Crystal & Space group & Case & Functional & Remark & Result \\
\hline
Cu1 Ge1 Hg1 Na1 S4 & C2 & - & PET-MAD-S 1.6 (machine-learned potential) & - & Na$_{2}$HgGeS$_{4}$–Cu$_{2}$HgGeS$_{4}$ mixing energy (I$\bar{4}$2m endmembers as reference) 18.31 meV atom⁻¹ \\
Ba4 Bi1 Se2 & I4$_{1}$/amd & Ba-site Zr, 1 out of 16 & DFT-r2SCAN & - & electronic density of states near the Fermi level (within about 0.4 eV) 0.656 states/eV per atom \\
Al4 O12 Ti1 Zr2 & R$\bar{3}$ & - & SevenNet-l3i5 (machine-learned potential) & - & C$_{44}$ 110.2 GPa; maximum phonon frequency at Γ (simulation cell) 764.1 1/cm; Al$_{4}$Ti$_{3}$O$_{12}$–Al$_{4}$Zr$_{3}$O$_{12}$ mixing energy (R$\bar{3}$ endmembers as reference) 33.86 meV atom⁻¹; ν (Hill average) 0.285; v$_{L}$ (polycrystal) 8.811 km s⁻¹; transverse sound velocity v$_{t}$ of the polycrystalline aggregate 4.832 km s⁻¹ \\
Pb3 Te1 Zr5 & P6$_{3}$/mcm & Zr-site Hf (8-fold site), 1 out of 20 & r2SCAN+SOC & doubtful: it includes the strain energy of another functional's geometry & energy of substitution 0.47 eV \\